Task: estimate the B2GP-PLYP-D3(BJ)//ωB97X-D3(BJ) result for gaseous styrene.
Answer: IE_v 8.49 eV and ionization energy (adiabatic) 8.31 eV

Task: estimate the CCSD(T)//ωB97X-D3(BJ) result for gaseous HfCl3 (name: hafnium trichloride) (remark: not checked against measurements).
Answer: IE_v 8.01 eV, ionization energy (adiabatic) 7.80 eV, electron affinity at the fixed neutral geometry 1.40 eV, EA_ad 1.45 eV and vertical detachment energy (VDE) of the anion 1.53 eV

Task: estimate the B2GP-PLYP-D3(BJ)//ωB97X-D3(BJ) result for gaseous PdCl2(PMe3) (name: dichloro(trimethylphosphine)palladium) (remark: not checked against measurements).
Answer: IE_v 8.79 eV, ionization energy (adiabatic) 8.58 eV, electron affinity at the fixed neutral geometry 1.29 eV, EA_ad 1.80 eV and vertical detachment energy (VDE) of the anion 2.41 eV

Q: What does ωB97M-V//ωB97X-D3(BJ) give for gaseous WCp(CO)2(NO) (name: dicarbonyl(cyclopentadienyl)(nitrosyl)tungsten) (remark: not checked against measurements)?
A: The IE_v is 7.68 eV, the ionization energy (adiabatic) is 7.45 eV, the electron affinity at the fixed neutral geometry is 0.17 eV, the EA_ad is 0.74 eV and the vertical detachment energy (VDE) of the anion is 1.46 eV.

Task: estimate the CCSD(T)//ωB97X-D3(BJ) result for gaseous AlH(NHtBu) (name: (tert-butylamido)hydridoaluminium) (remark: not checked against measurements).
Answer: IE_v 7.38 eV, ionization energy (adiabatic) 6.23 eV, electron affinity at the fixed neutral geometry 0.68 eV, EA_ad 1.09 eV and vertical detachment energy (VDE) of the anion 1.39 eV

Q: What does ωB97M-V//ωB97X-D3(BJ) give for gaseous GaH(OMe)2 (name: hydridodimethoxogallium) (remark: not checked against measurements)?
A: The IE_v is 10.01 eV, the adiabatic ionisation potential (AIP) for forming the rearranged cation is 8.82 eV, the EA_ad is 0.36 eV and the vertical detachment energy (VDE) of the anion is 1.52 eV.

Q: What does ωB97M-V//ωB97X-D3(BJ) give for gaseous ZrFCl2 (name: dichlorofluorozirconium)?
A: The IE_v is 8.13 eV.

Task: estimate the ωB97M-V//ωB97X-D3(BJ) result for gaseous GeI3 (name: triiodogermyl radical) (remark: not checked against measurements).
Answer: IE_v 8.32 eV, ionization energy (adiabatic) 7.65 eV and EA_ad 3.81 eV

Q: What does ωB97M-V//ωB97X-D3(BJ) give for gaseous Ru(CO)3 (name: tricarbonylruthenium) (remark: not checked against measurements)?
A: The IE_v is 7.92 eV, the electron affinity at the fixed neutral geometry is 1.33 eV, the EA_ad is 1.58 eV and the vertical detachment energy (VDE) of the anion is 1.97 eV.

Task: estimate the CCSD(T)//ωB97X-D3(BJ) result for gaseous HfF(NH3) (name: amminefluorohafnium) (remark: not checked against measurements).
Answer: IE_v 5.98 eV, ionization energy (adiabatic) 5.98 eV and electron affinity at the fixed neutral geometry 0.13 eV

Q: What does r2SCAN-D4//ωB97X-D3(BJ) give for gaseous ZnMe(tBu) (name: (tert-butyl)(methyl)zinc) (remark: this method's mean absolute error is over its lab check's limit)?
A: The IE_v is 8.06 eV.

Task: estimate the ωB97M-V//ωB97X-D3(BJ) result for gaseous SbF (name: antimony monofluoride) (remark: not checked against measurements).
Answer: IE_v 8.63 eV, ionization energy (adiabatic) 8.57 eV, electron affinity at the fixed neutral geometry 1.22 eV, EA_ad 1.31 eV and vertical detachment energy (VDE) of the anion 1.37 eV

Q: What does ωB97M-V//ωB97X-D3(BJ) give for gaseous IrCp(chd) (name: (1,3-cyclohexadiene)(cyclopentadienyl)iridium) (remark: not checked against measurements)?
A: The IE_v is 7.24 eV and the ionization energy (adiabatic) is 6.74 eV.

Q: What does B2GP-PLYP-D3(BJ)//ωB97X-D3(BJ) give for gaseous Zn(OAc)2 (name: bis(acetato)zinc) (remark: not checked against measurements)?
A: The IE_v is 10.86 eV, the adiabatic ionisation potential (AIP) for forming the rearranged cation is 9.95 eV, the EA_ad is 0.45 eV and the vertical detachment energy (VDE) of the anion is 2.07 eV.

Q: What does r2SCAN-D4//ωB97X-D3(BJ) give for gaseous [NbCl5]2 (name: niobium pentachloride dimer) (remark: not checked against measurements)?
A: The IE_v is 9.96 eV, the ionization energy (adiabatic) is 9.54 eV, the electron affinity at the fixed neutral geometry is 3.38 eV, the EA_ad is 3.62 eV and the vertical detachment energy (VDE) of the anion is 3.77 eV.

Q: What does ωB97M-V//ωB97X-D3(BJ) give for gaseous BHMe2 (name: dimethylborane)?
A: The IE_v is 11.26 eV and the ionization energy (adiabatic) is 10.18 eV.